First-principles data

According to DFT (LDA), the ordered Hf$_{0.5}$Ti$_{0.5}$Si(010) surface (P2$_1$/m, no. 11) (7.4 Å slab) (remark: doubtful: it includes the strain energy of another functional's geometry) has a surface energy of 2.3 J/m2.